First-principles data

Within r2SCAN, near-interface C_O in an a-HfO$_2$/a-InGaZn$_4$O$_7$ stack (3.7 Å into the amorphous InGaZn4O7 from interface 1) (remark: one site in one model; one charge is only metastable; includes a wider rearrangement of the stack; an unsure charge correction; the same calculation in HSE06 missed its lab check) is found to have a transition level above valence band of amorphous InGaZn4O7 (+5/+4) of -2.40 eV.

O vacancy with added N near the amorphous Al$_2$O$_3$/amorphous InGaZn$_4$O$_7$ interface (1.0 Å into the amorphous InGaZn4O7 from interface 1) was studied in r2SCAN (remark: one site in one model; a metastable level in HSE06; the glass itself may hold the carrier; includes a wider rearrangement of the stack; the same calculation in HSE06 missed its lab check), where its transition level above valence band of amorphous InGaZn4O7 (+3/+2) equals 0.16 eV.